1. TaN(10-11) (P-62m) deposited on trigonal BaSb2O6(10-12): r²SCAN+rVV10 with HSE06 band edges (remark: this method failed a lab check: a barrier's change between two metals on one substrate) electron Schottky barrier 0.09 eV, hole Schottky barrier 4.78 eV
2. HfC on top of 6H-SiC(000-1): r²SCAN with HSE06 band edges (remark: this method failed its lab check) electron Schottky barrier -0.05 eV, hole Schottky barrier 2.96 eV
3. NiSb2 on top of GaN(000-1): r²SCAN with HSE06 band edges (remark: this method failed its lab check) electron Schottky barrier 1.20 eV, hole Schottky barrier 1.95 eV
4. cubic VH2(110) deposited on tetragonal Ba2ZnN2(110): r²SCAN+rVV10 with HSE06 band edges (remark: this method failed a lab check: a barrier's change between two metals on one substrate) electron Schottky barrier -0.11 eV, hole Schottky barrier 1.29 eV
5. ErSi on top of Si(110), with Hf segregation: r²SCAN with HSE06 band edges (remark: this method failed its lab check; 4f levels left out) electron Schottky barrier 0.39 eV, hole Schottky barrier 0.73 eV
6. Mo(110)/Al2O3(100) (β-gallia type) interface: r²SCAN+rVV10 with HSE06 band edges electron Schottky barrier 2.18 eV
7. Au on top of AlN(0001): r²SCAN with HSE06 band edges (remark: this method failed its lab check) electron Schottky barrier 2.84 eV, hole Schottky barrier 2.77 eV
8. YZn on top of SiGe(100): r²SCAN with HSE06 band edges (remark: this method failed its lab check) electron Schottky barrier 0.54 eV, hole Schottky barrier 0.50 eV
9. In(101) on BaO-ended BaZrO3(001) (cubic perovskite structure): r²SCAN+rVV10 with HSE06 band edges electron Schottky barrier 1.11 eV
10. a-Ga0.7Al0.3O1.09N0.27–GaN interface: r²SCAN with hybrid band edges (remark: a learned potential made the glass; this method failed a lab check: barrier for electrons) conduction band offset (barrier for electrons) 0.622 eV
11. orthorhombic Nb2B3(010) deposited on triclinic HfZrO4(001) [baddeleyite (001)]: r²SCAN+rVV10 with HSE06 band edges (remark: this method failed a lab check: a barrier's change between two metals on one substrate) electron Schottky barrier 1.52 eV, hole Schottky barrier 3.84 eV
12. monoclinic Co2Al9(001) deposited on orthorhombic SiS2(010): r²SCAN+rVV10 with HSE06 band edges (remark: this method failed a lab check: a barrier's change between two metals on one substrate) electron Schottky barrier 0.77 eV, hole Schottky barrier 3.10 eV
13. Rh(111) on ZnO(11−20) (wurtzite structure): r²SCAN+rVV10 with HSE06 band edges electron Schottky barrier 0.36 eV
14. Cu on top of AlSb(110): r²SCAN with HSE06 band edges (remark: this method failed a lab check: a barrier's change between two contacts on one III–V crystal; this method failed a lab check: a barrier's change between two nitrides or other such compounds on Si or Ge) electron Schottky barrier 0.87 eV, hole Schottky barrier 0.70 eV; vs measured: Cu on AlSb: Schottky barrier for holes 0.44 eV (p-type)
15. Pd(111)/sinoite-type Si2N2O(110) interface: r²SCAN+rVV10 with HSE06 band edges electron Schottky barrier 4.50 eV
16. orthorhombic TiSi(001) deposited on β-Zr2N2S(10-10): r²SCAN+rVV10 with HSE06 band edges (remark: this method failed a lab check: a barrier's change between two metals on one substrate) electron Schottky barrier 0.02 eV, hole Schottky barrier 1.41 eV